Computed values

crystal & space group & system & method & remark & result \\
\hline
AlB3N2As2 & P3m1 & on the lattice of AlB3N2P2 & r2SCAN+rVV10 & - & average DOS within approximately ±0.2 eV of the Fermi level 0.188 states/eV per atom \\
hexagonal Ni$_{2}$SeS & P-6m2 & +1.8% shear, axes [1-100] and [0001] & DFT-LDA & doubtful: the average over energy may be far from the value at the Fermi level itself, and can even change the other way & average DOS within approximately ±0.2 eV of the Fermi level 0.605 states/eV per atom \\
rhombohedral Li$_{2}$Ni$_{3}$Ga & R-3m & +2% equibiaxial strain in (10-10), other strain components zero & GGA-PBEsol & - & average DOS within approximately ±0.2 eV of the Fermi level 0.619 states/eV per atom; average in-plane normal stress (+ tensile, − compressive) 4.613 GPa \\
TaWMoSi6 & Cm & +3% shear strain between [100] and [010] & GGA-PBE & - & average DOS within approximately ±0.2 eV of the Fermi level 0.252 states/eV per atom \\
rhombohedral GaB$_{4}$N$_{3}$As$_{2}$ & R3m & same cell size and shape as GaB$_{4}$N$_{3}$P$_{2}$ & GGA-PBE & - & average DOS within approximately ±0.2 eV of the Fermi level 0.061 states/eV per atom \\
SrPd2As2 & I4/mmm & at 4 GPa & DFT-LDA & - & average DOS within approximately ±0.2 eV of the Fermi level 0.352 states/eV per atom \\
Sn3Se4Te2 & P-3m1 & - & PBE+D3(BJ) & doubtful: the k-mesh, or the interpolation on it, may be too coarse & average DOS within approximately ±0.2 eV of the Fermi level 0.263 states/eV per atom \\
TiCo2Be & Fm-3m & - & GGA-PBE & doubtful & average DOS within approximately ±0.2 eV of the Fermi level 0.156 states/eV per atom \\
InGa3Te4 & P3m1 & - & PBE+D4 & doubtful & average DOS within approximately ±0.2 eV of the Fermi level 0.019 states/eV per atom \\
monoclinic Fe$_{2}$CoPdNi$_{4}$ & C2/m & +1.5% strain along [010], no Poisson relaxation & GGA-PBE & - & average DOS within approximately ±0.2 eV of the Fermi level 0.774 states/eV per atom; spin polarization near the Fermi level -60.23 %; maximum site-projected spin moment 2.923 Bohr magnetons; energy relative to the unstrained structure 1.979 meV per atom; σ (uniaxial, tension positive) 3.803 GPa \\
orthorhombic TiCoCu$_{2}$ & Pmmm & uniaxial [100] strain of +1.5% & GGA-PBEsol & - & average DOS within approximately ±0.2 eV of the Fermi level 0.683 states/eV per atom; mean Fermi speed 2.932 10⁵ m/s; spin polarization near the Fermi level -24.15 %; maximum site-projected spin moment 0.657 Bohr magnetons \\
Pd3Ni5 & Pm & +2.4% biaxial strain in the (001) plane & AM05 & - & average DOS within approximately ±0.2 eV of the Fermi level 1.994 states/eV per atom; spin polarization near the Fermi level -80.84 %; maximum site-projected spin moment 0.766 Bohr magnetons \\
tetragonal FePd$_{3}$Co$_{3}$Al & P-4m2 & - & optB86b-vdW & - & average DOS within approximately ±0.2 eV of the Fermi level 0.926 states/eV per atom; spin polarization near the Fermi level -57.26 %; maximum site-projected spin moment 2.929 Bohr magnetons \\
CsPb4As3 & P4/mmm & on the lattice of CsHg4As3 & GGA-PBE & - & average DOS within approximately ±0.2 eV of the Fermi level 0.624 states/eV per atom \\
Sn$_{4}$S$_{5}$Te$_{2}$Se & - & free-standing 2D crystal, +1% equibiaxial in-plane strain & GGA-PBEsol & - & average DOS within approximately ±0.2 eV of the Fermi level 0.155 states/eV per atom \\
ZrTe2 & P-3m1 & +1% biaxial strain in the (0001) plane, other dimensions held & PBE+D3(BJ) & - & average DOS within approximately ±0.2 eV of the Fermi level 0.323 states/eV per atom; mean Fermi speed 5.141 10⁵ m/s; energy relative to the unstrained structure 1.306 meV per atom; average in-plane normal stress (+ tensile, − compressive) 0.909 GPa \\
MoSbI & P-6m2 & at 1.5 GPa & rev-vdW-DF2 & - & average DOS within approximately ±0.2 eV of the Fermi level 1.032 states/eV per atom \\
Ru3Pt & Imm2 & +2.25% biaxial strain in the (001) plane & r²SCAN & - & average DOS within approximately ±0.2 eV of the Fermi level 1.131 states/eV per atom; mean Fermi speed 3.825 10⁵ m/s; energy relative to the unstrained structure 25.68 meV per atom; average in-plane normal stress (+ tensile, − compressive) 12.51 GPa \\
monoclinic HfSi$_{3}$C$_{4}$ & Pm & 3 GPa & r²SCAN & - & average DOS within approximately ±0.2 eV of the Fermi level 0.206 states/eV per atom \\
trigonal TaPF & P3m1 & uniaxial [1-100] strain of -1% & PBE+D3(BJ) & - & average DOS within approximately ±0.2 eV of the Fermi level 0.629 states/eV per atom; mean Fermi speed 3.819 10⁵ m/s; energy relative to the unstrained structure 0.756 meV per atom; σ (uniaxial, tension positive) -1.428 GPa \\
antiperovskite La$_{3}$AlC & - & - & DFT-LDA & - & average DOS within approximately ±0.2 eV of the Fermi level 0.736 states/eV per atom \\
HfTaSe4 & P2/m & - & LAK & - & average DOS within approximately ±0.2 eV of the Fermi level 0.317 states/eV per atom \\
rhombohedral ZrAgTeSe & R3m & 8 GPa & GGA-PBEsol & - & average DOS within approximately ±0.2 eV of the Fermi level 0.570 states/eV per atom; mean Fermi speed 4.455 10⁵ m/s \\
rhombohedral CSi$_{3}$ & R3m & +1.2% isotropic strain within the (0001) plane & GFN1-xTB (tight binding) & - & average DOS within approximately ±0.2 eV of the Fermi level 0.072 states/eV per atom; energy relative to the unstrained structure 2.684 meV per atom; average in-plane normal stress (+ tensile, − compressive) 2.361 GPa \\
CoV2Se4 & C2/m & +2% uniaxial strain along [100] & DFT-LDA & - & average DOS within approximately ±0.2 eV of the Fermi level 0.798 states/eV per atom; energy relative to the unstrained structure 3.566 meV per atom; σ (uniaxial, tension positive) 3.468 GPa \\
rhombohedral AgCu$_{2}$Sn & R-3m & 4.5 GPa & GGA-PBEsol & - & average DOS within approximately ±0.2 eV of the Fermi level 0.221 states/eV per atom \\
tetragonal PtPb$_{4}$ & P4/nbm & -1.5% isotropic strain within the (100) plane & SCAN & - & average DOS within approximately ±0.2 eV of the Fermi level 0.442 states/eV per atom \\
BiCrS2Br2 & Pmm2 & +3.6% uniaxial strain along [010], other dimensions held & rev-vdW-DF2 & - & average DOS within approximately ±0.2 eV of the Fermi level 0.267 states/eV per atom; spin polarization near the Fermi level 99.44 %; maximum site-projected spin moment 3.023 Bohr magnetons; energy relative to the unstrained structure 7.668 meV per atom; σ (uniaxial, tension positive) 2.659 GPa \\
cubic Zn$_{3}$Sb$_{2}$ & Pn-3m & - & GGA-PBEsol & doubtful & average DOS within approximately ±0.2 eV of the Fermi level 0.253 states/eV per atom \\
CoNiCu2 & Pmm2 & +0.5% uniaxial strain along [001] & GGA-PBEsol & - & average DOS within approximately ±0.2 eV of the Fermi level 1.065 states/eV per atom; mean Fermi speed 2.457 10⁵ m/s; spin polarization near the Fermi level -62.97 %; maximum site-projected spin moment 1.661 Bohr magnetons \\
tetragonal Nb$_{4}$TaN$_{5}$ & I4/mmm & - & GGA-PBEsol & - & average DOS within approximately ±0.2 eV of the Fermi level 0.493 states/eV per atom \\
tetragonal Ba$_{2}$PbSnO$_{6}$ & P4/mmm & +3% isotropic strain within the (001) plane & GGA-PBE & doubtful & average DOS within approximately ±0.2 eV of the Fermi level 0.125 states/eV per atom; energy relative to the unstrained structure 18.93 meV per atom \\